DFT results

Q: What does r2SCAN shifted to the HSE06 gap give for monoclinic RbCN$_3$O$_6$ (P2$_1$/c)?
A: The principal refractive index at 589 nm (axis nearly normal to the ab plane) is 1.78, the b-axis refractive index at 589 nm is 1.83 and the 589 nm refractive index along an indicatrix axis inclined at 8° to a is 2.01.

Task: estimate the r2SCAN+U shifted to the HSE06 gap result for trigonal Sr$_3$Ti$_2$VO$_8$ (P$\bar{3}$m1).
Answer: ordinary refractive index at 589 nm 2.21 and refractive index n$_c$ at 589 nm 2.25

Task: estimate the r2SCAN+rVV10 shifted to the HSE06 gap result for monoclinic C$_{11}$H$_{20}$AuClN$_2$ (C2/c).
Answer: refractive index at 589 nm at 28° to the c axis 1.60, 589 nm refractive index along an indicatrix axis inclined at 45° to a 1.73 and b-axis refractive index at 589 nm 1.78

Task: estimate the r2SCAN shifted to the HSE06 gap result for trigonal Cs$_2$OsF$_6$ (P$\bar{3}$m1).
Answer: ordinary refractive index at 589 nm 1.60 and refractive index n$_c$ at 589 nm 1.58

Q: What does r2SCAN+rVV10 shifted to the HSE06 gap give for monoclinic In$_2$GeSe$_4$ (C2/m)?
A: The refractive index at 589 nm at 3° to the c axis is 3.70, the b-axis refractive index at 589 nm is 3.84 and the n(589 nm) nearly ⊥ bc is 3.96.

Task: estimate the r2SCAN shifted to the HSE06 gap result for orthorhombic In$_2$WO$_6$ (P2$_1$2$_1$2$_1$).
Answer: index of refraction along a at a wavelength of 589 nm 2.22, b-axis refractive index at 589 nm 2.26 and refractive index n$_c$ at 589 nm 2.26

Q: What does r2SCAN+U shifted to the HSE06 gap give for monoclinic Ag$_2$MnFe$_2$(PO$_4$)$_3$ (C2/c)?
A: The index of refraction at 11° to the b-axis for a wavelength of 589 nm is 1.61, the refractive index at 589 nm at 21° to the c axis is 1.70 and the 589 nm refractive index along an indicatrix axis inclined at 41° to a is 1.93.

Task: estimate the r2SCAN+rVV10 shifted to the HSE06 gap result for orthorhombic Cs$_2$PdAs$_2$ (Cmcm).
Answer: index of refraction along a at a wavelength of 589 nm 3.08, b-axis refractive index at 589 nm 4.15 and refractive index n$_c$ at 589 nm 4.83

Task: estimate the r2SCAN+rVV10 shifted to the HSE06 gap result for monoclinic AgGaCl$_5$ (C2/c).
Answer: refractive index at 589 nm at 24° to the c axis 1.56, 589 nm refractive index along an indicatrix axis inclined at 45° to a 2.12 and b-axis refractive index at 589 nm 2.26

Task: estimate the r2SCAN+U shifted to the HSE06 gap result for orthorhombic Sr$_3$CoNbO$_7$ (Aea2).
Answer: index of refraction along a at a wavelength of 589 nm 2.27, b-axis refractive index at 589 nm 2.27 and refractive index n$_c$ at 589 nm 2.17

Task: estimate the r2SCAN+rVV10 shifted to the HSE06 gap result for triclinic C$_{16}$H$_{15}$ClN$_2$OS (P$\bar{1}$).
Answer: index of refraction at 40° to the b-axis for a wavelength of 589 nm 1.67, refractive index at 589 nm at 27° to the c axis 1.94 and index of refraction at 53° to the b-axis for a wavelength of 589 nm 1.97

Task: estimate the r2SCAN shifted to the HSE06 gap result for rhombohedral Sr$_4$N$_2$HI (R$\bar{3}$m).
Answer: ordinary refractive index at 589 nm 2.33 and refractive index n$_c$ at 589 nm 2.42